DFT results

* ordered Ba1.5Sr0.5CuSe2 (P-1): r2SCAN net magnetic moment μ 0.00 μ_B/atom
* Lu2In3P5 (R-3m): r2SCAN+rVV10 net magnetic moment μ 0.00 μ_B/atom
* MnGeBO5 (Pnma): r2SCAN+U net magnetic moment μ 0.00 μ_B/atom
* Cu2Pd3Te4 (P-3m1): r2SCAN+rVV10 net magnetic moment μ 0.00 μ_B/atom
* Lu2NiO5 (Immm): r2SCAN+U (remark: the magnetic order is undecided) net magnetic moment μ 0.00 μ_B/atom
* Cu4MgO3 (P2/c): r2SCAN net magnetic moment μ 0.00 μ_B/atom
* AlCr2TiN4 (P3m1): r2SCAN (remark: the magnetic order is undecided) net magnetic moment μ 0.00 μ_B/atom
* NbVCr2Al2 (P-3m1): r2SCAN (remark: the magnetic order is undecided) net magnetic moment μ 0.16 μ_B/atom
* MgInO2 (Pnnm): r2SCAN net magnetic moment μ 0.00 μ_B/atom
* Nb6BiSb (Pm-3): r2SCAN net magnetic moment μ 0.00 μ_B/atom
* BaCr5Fe3 (P-3m1): r2SCAN (remark: the magnetic order is undecided) net magnetic moment μ 0.48 μ_B/atom
* Ca4BiSbTe (I2_12_12_1): optB86b-vdW net magnetic moment μ 0.00 μ_B/atom
* LaNbO (P4/nmm): r2SCAN net magnetic moment μ 0.00 μ_B/atom
* ScCoIn2 (Fm-3m): r2SCAN net magnetic moment μ 0.00 μ_B/atom
* ZrMnB4 (P6/mmm): r2SCAN net magnetic moment μ 0.00 μ_B/atom
* Ti4In3B2 (Cmmm): r2SCAN (remark: the magnetic order is undecided) net magnetic moment μ 0.00 μ_B/atom